Computed values

NbMnIr6 in P-6m2 by r2SCAN meta-GGA => 4d-projected electron count per Nb site in the occupied bands 4.2, niobium 4d band centre (filled states only, Fermi level at zero) -3.49 eV, 3d-projected electron count per Mn site in the occupied bands 5.6, manganese 3d band centre (filled states only, Fermi level at zero) -2.73 eV, 5d-projected electron count per Ir site in the occupied bands 7.9, iridium 5d band centre (filled states only, Fermi level at zero) -3.55 eV
Mg2HfIn3 in Cmmm by r2SCAN meta-GGA => cell volume per atom 21 Å³/atom
Rb3AsSe4 in Pnma, no. 62 by r²SCAN+rVV10 => CBM effective mass 0.82 m₀
Sc3Ag2Zn7 in R-3m by r2SCAN meta-GGA => 450 nm reflectance 41 %, 550 nm reflectance 44 %, 633 nm reflectance 58 %, 650 nm reflectance 61 %
ZnPtZr in Cmcm, no. 63 by r2SCAN meta-GGA => cell volume per atom 17 Å³/atom
A15 Mo3Ga in Pm-3n by r2SCAN meta-GGA => 450 nm reflectance 58 %, 550 nm reflectance 59 %, 633 nm reflectance 58 %, 650 nm reflectance 58 %
TiCr2In2S6 in C2/m, no. 12 by r2SCAN meta-GGA => max. atomic-sphere spin moment ms 2.71 μB
Al5ZrSc2 in I4/mmm, no. 139 by r2SCAN meta-GGA => mean Bader atomic volume of scandium 12.6 Å3, mean Bader atomic volume of zirconium 16.8 Å3, mean Bader atomic volume of aluminum 20.6 Å3
Fe6CrGe in Pm-3, no. 200 by r2SCAN meta-GGA => imaginary dielectric function ε2 (interband only) at 0.5 eV 72, imaginary dielectric function ε2 (interband only) at 0.75 eV 55, imaginary dielectric function ε2 (interband only) at 1 eV 35, imaginary dielectric function ε2 (interband only) at 1.25 eV 30, imaginary dielectric function ε2 (interband only) at 1.5 eV 35, imaginary dielectric function ε2 (interband only) at 2 eV 31
FeCoB2 in Amm2 by r2SCAN meta-GGA (remark: metallic, and in good metals electrons carry most of the heat) => B/G 1.73, speed of sound (longitudinal) 8.34 km s⁻¹, transverse sound velocity 4.76 km s⁻¹, average elastic wave velocity vm 5.29 km s⁻¹, Debye temperature 795 K, theoretical minimum κL 2.5 W m-1 K-1
SrCrCmZrO6 in R3m, no. 160 by r²SCAN+U => calculated smallest direct gap 2.67 eV, calculated Eg^SOC 2.49 eV
UBe2Ba2O6 in R-3m, no. 166 by r²SCAN+U shifted to the HSE06 gap => calculated absorption onset energy minus bandgap 0.27 eV, absorption threshold for vertical transitions at α = 10 μm⁻¹ 6.30 eV, absorption coefficient at 589 nm from direct transitions 0.00 per μm, photovoltaic efficiency limit of a 0.5 μm film from direct optical transitions 4.1 %